With HSE, we obtain for the (110) surface plane of BaCuSn (space group C2/m) (d<sub>slab</sub> = 12.4 Å) a workfunction of 2.54 eV.
Calculations on a (010)-oriented film of ClK<sub>2</sub>N<sub>2</sub> (approximately 8 Å thick, indexed in the ordered unit cell, with Cs on the outermost K sites) with HSE (remark: doubtful: the k-mesh, or the interpolation on it, may be too coarse) yield a workfunction of 1.32 eV.
With r²SCAN, we obtain for the (101) surface plane of Co<sub>3</sub>Rh<sub>2</sub> (space group I4/mmm) (d<sub>slab</sub> = 5.1 Å) a workfunction of 4.59 eV.
With r²SCAN, we obtain for a (101)-oriented film of Bi<sub>2</sub>Ti (approximately 9 Å thick, with As on the outermost Bi sites) a workfunction of 4.23 eV.
Calculations on the (100) surface plane of cherepanovite (AsRh) (d<sub>slab</sub> = 5.6 Å) with HSE yield a workfunction of 5.05 eV.
Calculations on the (0001) surface plane of Rh<sub>3</sub>Ta (space group P6<sub>3</sub>/mmc) (d<sub>slab</sub> = 11.0 Å) with WC yield a workfunction of 4.99 eV.
Calculations on the (001) surface plane of Ag<sub>6</sub>Au<sub>5</sub>Zn (space group Immm) (d<sub>slab</sub> = 6.0 Å) with GGA-PBEsol yield a workfunction of 4.77 eV.
With GGA-PBEsol, we obtain for the (101) surface of Sr4IrAu (space group P4/mmm) (12.7 Å film) a workfunction of 2.62 eV.
Calculations on the (001) surface of Mo (space group Pm-3n) (10.6 Å film) with r²SCAN yield a workfunction of 4.10 eV. In the lab, Mo (bcc, Im-3m) shows a work function of 4.53 eV (single crystal, (001) face).
With GGA-PBEsol, we obtain for the (001) surface plane of EuNiSi<sub>2</sub> (space group Cmcm) (d<sub>slab</sub> = 8.0 Å) (remark: not the ground state) a workfunction of 3.98 eV.
With r²SCAN, we obtain for the (110) surface plane of FeHf<sub>4</sub>Si (space group P4/mcc) (d<sub>slab</sub> = 9.0 Å) a workfunction of 3.24 eV.
With r²SCAN+SOC, we obtain for the (100) surface plane of Au<sub>2</sub>Cu<sub>3</sub>Pt<sub>2</sub> (space group P-1) (d<sub>slab</sub> = 8.1 Å) a workfunction of 5.01 eV.
Calculations on the (110) surface plane of Au<sub>4</sub>Ni (space group I4/m) (d<sub>slab</sub> = 4.5 Å) with mBEEF yield a workfunction of 5.42 eV.
Calculations on the (001) surface of YZr2Ga (space group Cmcm) (8.3 Å film) with HSE yield a workfunction of 3.34 eV.
Calculations on the (10-10) surface plane of PtRu<sub>4</sub> (space group P6<sub>3</sub>/mmc) (d<sub>slab</sub> = 4.7 Å) with r²SCAN+rVV10+SOC yield a workfunction of 5.16 eV.
With r²SCAN, we obtain for the (10-10) surface of Nb4W3Mo2 (space group P-3m1) (7.8 Å film) a workfunction of 3.94 eV.